Calculated properties

C10H22 (space group P-1); SOGGA; calculated minimum direct band gap 6.503 eV
Pt3 S1 Se4 Te1 (space group P3m1, #156); r²SCAN+D3(BJ); DOS near EF (about ±0.2 eV) 0.211 states/eV per atom
Bi2 K1 O6 Ru1 (space group R3, #146), under biaxial strain of -2.4% in the (0001) plane; LDA; DOS near EF (about ±0.2 eV) 0.542 states/eV per atom; spin polarisation in the vicinity of the Fermi level -19.80 %; highest spin moment of any atom 0.367 μB
Pt7 Ti1 (space group Fm3̄m, #225); PET-OMat-S (machine-learned potential) (remark: without LO-TO splitting); maximum zone-center phonon frequency (no LO-TO splitting) 188 1/cm